{"compound": "SrAgSF", "space_group": "P4/nmm", "system": "antisite sulfur on the fluorine sublattice (S(F)), in the growth that favours it most", "method": "r²SCAN with HSE06 band edges", "remark": "further charges may be stable; The perfect crystal gains by a distortion that a defect or a carrier set off in another calculation, so it is probably unstable at 0 K, and these numbers are for the undistorted form", "formation energy (EF = Eg/2) [eV]": 2.44}
{"compound": "Mo(S0.3665Te0.6335)2", "space_group": "P6_3/mmc", "system": "statistically disordered mixed crystal", "method": "r²SCAN+rVV10", "average Mo–S nearest-neighbor distance [angstrom]": 2.41, "average Mo–Te nearest-neighbor distance [angstrom]": 2.72}
{"compound": "Cu2Al2Te3S", "space_group": "C2", "system": "antisite copper on the aluminum sublattice (Cu(Al))", "method": "r²SCAN+rVV10 with HSE06 band edges", "remark": "further charges may be stable", "(-/2-) thermodynamic transition level above the valence band edge [eV]": 1.16, "(-/2-) thermodynamic transition level below the conduction band edge [eV]": 0.90}
{"compound": "(10-10) Sr3Ga3Ge2NbO14 surface", "space_group": "P321", "system": "terminated by O over Sr, from the bulk band edges", "method": "DFT-HSE06", "VBM depth below vacuum [eV]": 8.13}
{"compound": "MgHgSi2P4", "space_group": "I-4", "system": "lanthanum-for-mercury substitution (La(Hg)), in the growth that favours it most", "method": "r²SCAN with HSE06 band edges", "charge-state +1 formation energy (EF at the VB maximum) [eV]": 0.83, "charge-state -1 formation energy (EF at the VB maximum) [eV]": 5.21, "charge-state -2 formation energy (EF at the VB maximum) [eV]": 7.85}
{"compound": "GaTeSe (Se fraction 0.25)", "space_group": "P6_3/mmc", "system": "statistically disordered mixed crystal", "method": "r²SCAN+rVV10", "ΔHf [eV per atom]": -0.47}
{"compound": "Sc4SeS5", "space_group": "C2/m", "system": "Mg on Sc's site, site 4i at 0.49 0 0.73", "method": "DD-RSH-CAM", "remark": "further charges may be stable", "(+/0) thermodynamic transition level above the valence band edge [eV]": 0.21, "(+/0) thermodynamic transition level below the conduction band edge [eV]": 1.07, "(0/-) thermodynamic transition level above the valence band edge [eV]": 0.35, "(0/-) thermodynamic transition level below the conduction band edge [eV]": 0.93}
{"compound": "SrAu3Al2", "space_group": "Pnma", "system": "neutral Au vacancy, site 4c at 0.28 0.25 0.85, Au-rich", "method": "DFT-r2SCAN", "ΔEf without atomic relaxation [eV]": 1.66}